Computed values

PET-OMat-S (machine-learned potential) run on Zr2TiHfN4 (Cm, #8), (1+1) SL finished: bulk modulus = 239 GPa
PET-OMAD-S (machine-learned potential) run on Pb4GeCSn2 (P-4m2, #115), (1+1) SL finished: bulk modulus = 42 GPa
PET-OMAD-S+D3(BJ) (machine-learned potential) run on Y4SbBi3 (Pm-3m, #221) finished: bulk modulus = 63 GPa
MACE-MPA-0 (machine-learned potential) run on NbZrCN (P4/nmm, #129), (2+2) SL finished: bulk modulus = 289 GPa
PET-OMat-S (machine-learned potential) run on W4AlTi (Cmmm, #65), (1+1) SL finished: bulk modulus = 216 GPa
MACE-MPA-0 (machine-learned potential) run on W3Re (P42/mmc) finished: bulk modulus = 327 GPa
PET-MAD-S 1.6 (machine-learned potential) run on W2NbTaGe2Si6 (Pm, #6), (1+1) SL finished: bulk modulus = 169 GPa
SevenNet-l3i5+D3(BJ) (machine-learned potential) run on ordered ZrS0.5Se1.5 (P3m1, #156) finished: bulk modulus = 40 GPa
PET-OMAD-S (machine-learned potential) run on Hf5Nb (Cm) finished: bulk modulus = 103 GPa
SevenNet-0 (machine-learned potential) run on SnZrGeSiO8 (Pm, #6), (1+1) SL finished: bulk modulus = 212 GPa
MACE-MPA-0 (machine-learned potential) run on Sb3AlAs2P2 (Pmm2, #25), (1+1) SL finished: bulk modulus = 44 GPa
DFT-LDA run on ordered AlSb0.5As0.5 (P-4m2, #115), (1+1) SL finished: bulk modulus = 64 GPa
PET-OMat-S (machine-learned potential) run on W2VNbGe4Si4 (Pmmm, #47), (1+1) SL finished: bulk modulus = 169 GPa
MACE-MPA-0 (machine-learned potential) run on Co2NiMnY2 (Pmma, #51), (1+1) SL finished: bulk modulus = 100 GPa
PET-OMat-S (machine-learned potential) run on Ni3SeS (R3), 1 + 1 superlattice finished: bulk modulus = 117 GPa
PET-OMat-S (machine-learned potential) run on WNbGe2Si2 (Cmmm, #65) finished: bulk modulus = 169 GPa